Computed values

| crystal | space group | system | functional | remark | defect formation energy [eV] |
|---|---|---|---|---|---|
| ordered Mg0.4Zn0.6Se0.6Te0.4 | Cm, monoclinic | neutral Zn-site vacancy (V(Zn)) (site 3 of 3), 30-atom supercell, elemental reference states | r2SCAN meta-GGA | - | 3.4 |
| Hf2TiPt9 intermetallic | P4/mmm, tetragonal | neutral Hf-site vacancy (V(Hf)), 48-atom supercell, elemental reference states | PET-OMat-S (machine-learned potential) | - | 3.6 |
| Pt3Au2 | P-3m1 | neutral C interstitial, 35-atom cell, Au-rich | r2SCAN meta-GGA | doubtful | 0.8 |
| ordered In0.25Al0.75As0.25Sb0.75 | Pm, monoclinic | neutral antisite As on the Sb sublattice (As(Sb)) (next to 4 Al), 32-atom supercell, elemental reference states | PET-OMat-S (machine-learned potential) | - | -0.4 |
| Y2PdCu3Ga4 intermetallic | P-4m2, tetragonal | neutral Ga-site vacancy (V(Ga)) (site 3 of 3), 30-atom supercell, elemental reference states | HSE06 hybrid DFT | doubtful: it includes the strain energy of another functional's geometry | 1.5 |
| Zr8C4O3 | C2/m, monoclinic | neutral Zr-site vacancy (V(Zr)) (next to 3 C and 2 O), 30-atom supercell, elemental reference states | r2SCAN meta-GGA | - | 3.6 |
| Sn2Si4C3Ge3 | P1, triclinic | neutral antisite Sn on the Ge sublattice (Sn(Ge)) (next to 3 Si and 1 Sn), 24-atom supercell, elemental reference states | vdW-DF2 | doubtful: it includes the strain energy of another functional's geometry | 1.5 |
| Rb2KAt3 | P-3m1, trigonal | neutral At-site vacancy (V(At)) (next to 3 K and 3 Rb), 24-atom supercell, elemental reference states | r2SCAN+D3(BJ) | doubtful: it includes the strain energy of another functional's geometry | 3.9 |
| francium tungsten fluoride (Fr2WF6) | Fm-3m, cubic | neutral native Fr interstitial (Fr(i)), 36-atom supercell, elemental reference states | TM | doubtful: it includes the strain energy of another functional's geometry | 0.0 |
| CaIn6Ga intermetallic | P4/mmm, tetragonal | neutral In-site vacancy (V(In)) (site 2 of 2), 32-atom supercell, elemental reference states | DFT-LDA | doubtful: it includes the strain energy of another functional's geometry | 0.9 |
| La2Pd3InSn4 | P-4m2 | neutral In interstitial, 30-atom cell, from the pure elements | r2SCAN meta-GGA | - | 3.5 |
| LaPtInGa2 intermetallic | P4/nmm, tetragonal | neutral antisite Pt on the La sublattice (Pt(La)), 30-atom supercell, elemental reference states | DFT (PBEsol) | - | 4.0 |
| Pt3Pd4Au intermetallic | C2/m, monoclinic | neutral antisite Au on the Pt sublattice (Au(Pt)) (next to 8 Pd and 4 Pt), 32-atom supercell, elemental reference states | r2SCAN meta-GGA | - | 0.1 |
| YNi4Cu8 intermetallic | C2/m, monoclinic | neutral interstitial H (H(i)), 26-atom supercell, elemental reference states | DFT-LDA | doubtful: it includes the strain energy of another functional's geometry | -0.3 |
| Ga3Al4As7 | Imm2 | neutral As-on-Al antisite (site 1 of 2), 28-atom cell, from the pure elements | DFT-LDA | doubtful: it includes the strain energy of another functional's geometry | 2.2 |
| yttrium bismuth selenide (Y6BiSe5) | C2/m, monoclinic | neutral interstitial B (B(i)), 36-atom supercell, elemental reference states | DFT (PBEsol) | - | 2.8 |